Ba2AuSe (Pmmn), (100) surface, 9.1 Å film | SOGGA | workfunction: 2.42 eV
SrAl2H2 (P-3m1), (11-20) surface, 11.3 Å film | hybrid DFT (HSE06) | workfunction: 3.85 eV
SrRhSn(100) surface (P4/nmm), 9.0 Å thick | r²SCAN+SOC | workfunction: 3.10 eV
La4Ag3Sn(100) surface (I4/mmm), 5.4 Å thick | DFT (PBEsol) | workfunction: 2.86 eV
Y3NiIn5, thin film exposing the (10-10) face, thickness t ≈ 13 Å (ordered-cell indices), Ga substitution at the outermost In sites | DFT (PBEsol) | workfunction: 3.57 eV
Au2Zn3(0001) surface (P-3m1), 10.6 Å thick | DFT (r2SCAN) (remark: doubtful) | workfunction: 4.40 eV
rock salt thorium monocarbide(001) surface, 13.2 Å thick | rev-vdW-DF2 | workfunction: 3.12 eV
BaAg(010) surface (Pnma), 4.9 Å thick | DFT (PBEsol) | workfunction: 2.59 eV
HfTi2O(100) surface (Cmmm), 4.6 Å thick | DFT (PBEsol) | workfunction: 3.89 eV
ThCr2Si2-type LaCo2P2(101) surface, 7.1 Å thick | DFT (LDA) | workfunction: 4.50 eV
YScSe2(11-20) surface (R3m), 5.7 Å thick | r²SCAN+SOC | workfunction: 3.09 eV
Sr2Pt2Pd2P3(100) surface (I-4m2), 8.3 Å thick | hybrid DFT (HSE06) | workfunction: 3.81 eV